Simulation summary

| Formula | Case | Method | Remark | Result |
|---|---|---|---|---|
| the reaction H2* → 2 H* on Ru(0001) precovered with 1.3 cymene per nm² | 1.59 nm² cell, cymene: p-cymene | optB88-vdW//rev-vdW-DF2 | the same calculation in rev-vdW-DF2 missed its lab check on clean surfaces' barriers; an adsorbed state may be short-lived; the top lies below the separated reactants or products | E$_{TS}$ − E$_{IS}$, with the adsorbed reactant as initial state -0.03 eV |
| reaction Ru(tmm)(CO)* → Ru(CO)* + tmm* on Al-terminated RuAl(100) | tmm: trimethylenemethane | RPBE//rev-vdW-DF2 | DFT didn't follow the whole path; an earlier saddle may be higher | E$_{TS}$ − E$_{IS}$, with the adsorbed reactant as initial state 1.02 eV |
| dissociation of adsorbed CHCHCHCHCC into adsorbed CCHCHCHCC and H on Cu(111) | - | RPBE//rev-vdW-DF2 | - | E$_{TS}$ − E$_{IS}$, with the adsorbed reactant as initial state 0.78 eV |
| reaction Al(N(CH3)2)I* → Al(N(CH3)2)* + I* on Al-terminated θ-CuAl2(001) | - | RPBE//rev-vdW-DF2 | the surface itself rearranges | E$_{TS}$ − E$_{IS}$, with the adsorbed reactant as initial state 0.76 eV |
| the reaction CH3NC* → CH2NC* + H* on Co(0001) | - | rev-vdW-DF2 | this method missed its lab check | E$_{TS}$ − E$_{IS}$, with the adsorbed reactant as initial state 0.98 eV |
| transfer of one hydrogen atom from adsorbed CHNH to the Mo/N-terminated β-Mo$_{2}$N(001) surface to leave adsorbed CNH | - | RPBE//rev-vdW-DF2 | - | E$_{TS}$ − E$_{IS}$, with the adsorbed reactant as initial state 0.62 eV |
| Al(CH$_{3}$)$_{3}$Cl* → Al(CH$_{3}$)$_{2}$Cl* + CH$_{3}$* on Al-terminated γ-TiAl(110) | - | optB88-vdW//rev-vdW-DF2 | the same calculation in rev-vdW-DF2 missed its lab check | E$_{TS}$ − E$_{IS}$, with the adsorbed reactant as initial state 0.30 eV |
| the reaction CH3C(C)(CH3)NH2* → CH3C(C)CH3* + NH2* on Ir(111) | - | rev-vdW-DF2 | this method missed its lab check | E$_{TS}$ − E$_{IS}$, with the adsorbed reactant as initial state 0.98 eV |
| the reaction Co(iPr-amd)2* → Co(iPr-amd)* + iPr-amd* on Si-terminated CoSi2(111) | iPr-amd: N,N'-diisopropylacetamidinate | r2SCAN+rVV10//rev-vdW-DF2 | the same calculation in rev-vdW-DF2 missed its lab check; may be bound too weakly, as this method favours another spin; the barrier may be far too high, as the path may not begin at the reactant's lowest pose; DFT didn't follow the whole path | E$_{TS}$ − E$_{IS}$, with the adsorbed reactant as initial state 1.47 eV; TS energy vs. gas-phase reactant -1.26 eV |
| dissociation of adsorbed CCOH into adsorbed CCO and H on Rh(211) | - | r2SCAN+rVV10//rev-vdW-DF2 | the same calculation in rev-vdW-DF2 missed its lab check; the slab's lower magnetic state isn't used | E$_{TS}$ − E$_{IS}$, with the adsorbed reactant as initial state 1.15 eV |
| elementary step CH$_{3}$CH* → CH$_{3}$C* + H* on the Si-terminated (210) surface of TiSi (cell with b < c < a) | - | RPBE//rev-vdW-DF2 | - | E$_{TS}$ − E$_{IS}$, with the adsorbed reactant as initial state 0.98 eV |
| the reaction N(CH3)2* → CH3NCH2* + H* on Al-terminated Al3Ti(110) | - | optB88-vdW//rev-vdW-DF2 | the same calculation in rev-vdW-DF2 missed its lab check | E$_{TS}$ − E$_{IS}$, with the adsorbed reactant as initial state 1.31 eV |
| Mo(110): cyclo[C(CH$_{2}$CH$_{3}$)CH$_{2}$CH$_{2}$CHCHCH]* → cyclo[C(CH$_{2}$CH$_{3}$)CH$_{2}$CHCHCHCH]* + H* | - | r2SCAN+rVV10//rev-vdW-DF2 | the same calculation in rev-vdW-DF2 missed its lab check | E$_{TS}$ − E$_{IS}$, with the adsorbed reactant as initial state 0.21 eV; TS energy vs. gas-phase reactant -2.84 eV |
| reaction Ta(N(CH3)2)4(NH3)* → Ta(N(CH3)2)4* + NH3* on N-terminated ε-TaN(10-11) | - | optB88-vdW//rev-vdW-DF2 | the same calculation in rev-vdW-DF2 missed its lab check | E$_{TS}$ − E$_{IS}$, with the adsorbed reactant as initial state 0.47 eV |
| surface dissociation step CH$_{2}$NCH* + * → CH$_{2}$NC* + H* on Ni/Si-terminated NiSi(111) | - | r2SCAN+rVV10//rev-vdW-DF2 | the same calculation in rev-vdW-DF2 missed its lab check | E$_{TS}$ − E$_{IS}$, with the adsorbed reactant as initial state 1.05 eV |
| reaction C6H6* → CHCHCHCHCHCH* on W(110) | - | rev-vdW-DF2 | this method missed its lab check | E$_{TS}$ − E$_{IS}$, with the adsorbed reactant as initial state 0.97 eV; TS energy vs. gas-phase reactant -1.57 eV |
| step Al(CH$_{3}$CH(CH$_{2}$)CH$_{3}$)Br$_{2}$* → AlBr$_{2}$* + CH$_{3}$CH(CH$_{2}$)CH$_{3}$* on the Al/Sc-terminated Al$_{3}$Sc(111) surface | - | r2SCAN+rVV10//rev-vdW-DF2 | the same calculation in rev-vdW-DF2 missed its lab check | E$_{TS}$ − E$_{IS}$, with the adsorbed reactant as initial state 1.06 eV; TS energy vs. gas-phase reactant -1.09 eV |
| cyclo[C(CH$_{2}$CH$_{3}$)(SiI$_{2}$)CHCHCHCH]* decomposition to adsorbed ethylcyclopentadienyl and SiI$_{2}$* over Si-terminated NiSi$_{2}$(111) | - | r2SCAN+rVV10//rev-vdW-DF2 | the same calculation in rev-vdW-DF2 missed its lab check; a reactant or product has no intact minimum | E$_{TS}$ − E$_{IS}$, with the adsorbed reactant as initial state 1.08 eV |
| reaction CH$_{2}$C(CH)CH* → CH$_{2}$CCH* + CH* on Ru/Si-terminated CsCl-type RuSi(110) | - | optB88-vdW//rev-vdW-DF2 | the same calculation in rev-vdW-DF2 missed its lab check | E$_{TS}$ − E$_{IS}$, with the adsorbed reactant as initial state 1.05 eV |
| CH$_{3}$CH$_{2}$CH$_{2}$CH$_{3}$* → CH$_{3}$CH$_{2}$CH$_{2}$CH$_{2}$* + H* on the Si-terminated Mo$_{3}$Si(110) surface | - | optB88-vdW//rev-vdW-DF2 | the same calculation in rev-vdW-DF2 missed its lab check; the barrier may be too low, as DFT didn't follow the whole path | E$_{TS}$ − E$_{IS}$, with the adsorbed reactant as initial state 1.15 eV; TS energy vs. gas-phase reactant 0.65 eV |
| the reaction CH2C(C)CHCHC* → CHCHC* + CH2CC* on Sc/Si-terminated ScSi(010) (axes c < a < b) | - | r2SCAN+rVV10//rev-vdW-DF2 | the same calculation in rev-vdW-DF2 missed its lab check | E$_{TS}$ − E$_{IS}$, with the adsorbed reactant as initial state 1.44 eV |
| dissociation of adsorbed SiH$_{3}$F into SiH$_{3}$* and F* on Si-terminated t-MoSi$_{2}$(112) (tetragonal) | - | r2SCAN+rVV10//rev-vdW-DF2 | the same calculation in rev-vdW-DF2 missed its lab check | E$_{TS}$ − E$_{IS}$, with the adsorbed reactant as initial state 0.71 eV; TS energy vs. gas-phase reactant 0.41 eV |
| formation of CH$_{3}$CHCH* and an adsorbed hydrogen atom from CH$_{3}$CHCH$_{2}$* on silicon-terminated C49-type TiSi$_{2}$(021) (Miller indices for a < c < b) | - | RPBE//rev-vdW-DF2 | the barrier may be too low, as DFT didn't follow the whole path | E$_{TS}$ − E$_{IS}$, with the adsorbed reactant as initial state 1.02 eV; TS energy vs. gas-phase reactant 0.73 eV |
| reaction Si2* → 2 Si* on Si-terminated TaSi2(10-12) | - | optB88-vdW//rev-vdW-DF2 | the same calculation in rev-vdW-DF2 missed its lab check; the surface itself rearranges; the saddle has no imaginary mode on a rigid slab | E$_{TS}$ − E$_{IS}$, with the adsorbed reactant as initial state 0.73 eV |